Computed values

individual Se atom on a suspended, defect-free single-layer h-BN membrane, TS geometry for crossing the membrane by HSE06-D3(BJ) on r²SCAN+rVV10 geometries (remark: bonds of the sheet break open) → calculated E_g at Γ (72-atom periodic sheet) 4.40 eV